Computed values

According to r²SCAN, TcO2 (P21/c) has an elastic stiffness constant C46 of -67.6 GPa.
At the r²SCAN level, CaZn3Sn4O12 (Im-3) shows an elastic stiffness constant C11 of 341 GPa, an elastic stiffness constant C12 of 122 GPa and an elastic stiffness constant C44 of 73.0 GPa.
According to r²SCAN, Sc3Ru2 (I4/mmm) has an elastic stiffness constant C11 of 232 GPa, an elastic stiffness constant C12 of 60.7 GPa, an elastic stiffness constant C13 of 63.9 GPa, an elastic stiffness constant C33 of 123 GPa, an elastic stiffness constant C44 of 40.9 GPa and an elastic stiffness constant C66 of 39.8 GPa.
According to r²SCAN+rVV10, Bi3IrS6 (P21/m) has an elastic stiffness constant C46 of -3.1 GPa.
According to r²SCAN, CrNi2Ir (P4/mmm) has an elastic stiffness constant C11 of 341 GPa, an elastic stiffness constant C12 of 157 GPa, an elastic stiffness constant C13 of 172 GPa, an elastic stiffness constant C33 of 335 GPa, an elastic stiffness constant C44 of 178 GPa and an elastic stiffness constant C66 of 134 GPa.
At the r²SCAN level, Mn6Ga29 (P-1) shows an elastic stiffness constant C44 of 54.4 GPa, an elastic stiffness constant C55 of 51.7 GPa, an elastic stiffness constant C66 of 53.7 GPa, an elastic stiffness constant C14 of 2.3 GPa, an elastic stiffness constant C15 of 0.0 GPa and an elastic stiffness constant C16 of -0.2 GPa.
According to r²SCAN, fluorite NpO2 has an elastic stiffness constant C11 of 395 GPa, an elastic stiffness constant C12 of 121 GPa and an elastic stiffness constant C44 of 42.5 GPa.
At the r²SCAN+rVV10 level, In2(N2H6)F8·2H2O (P-1) shows an elastic stiffness constant C11 of 77.4 GPa, an elastic stiffness constant C12 of 44.3 GPa, an elastic stiffness constant C13 of 39.7 GPa, an elastic stiffness constant C22 of 73.3 GPa, an elastic stiffness constant C23 of 56.6 GPa and an elastic stiffness constant C33 of 120 GPa.
At the r²SCAN level, Ca8MgAu2 (C2/m) shows an elastic stiffness constant C46 of 0.6 GPa.
At the r²SCAN+rVV10 level, Ba2GaBiO (P2_1/m) shows an elastic stiffness constant C11 of 59.3 GPa, an elastic stiffness constant C12 of 16.9 GPa, an elastic stiffness constant C13 of 21.2 GPa, an elastic stiffness constant C22 of 69.4 GPa, an elastic stiffness constant C23 of 33.4 GPa and an elastic stiffness constant C33 of 60.1 GPa.
According to r²SCAN+rVV10, Hg3ZrSe2Cl6 (P2_1/c) has an elastic stiffness constant C11 of 35.7 GPa, an elastic stiffness constant C12 of 20.4 GPa, an elastic stiffness constant C13 of 16.2 GPa, an elastic stiffness constant C22 of 36.4 GPa, an elastic stiffness constant C23 of 17.6 GPa and an elastic stiffness constant C33 of 45.3 GPa.
At the r²SCAN level, Sc2TiPd3 (Cmmm) (remark: elastically unstable) shows an elastic stiffness constant C44 of -10.1 GPa, an elastic stiffness constant C55 of 47.6 GPa and an elastic stiffness constant C66 of 40.8 GPa.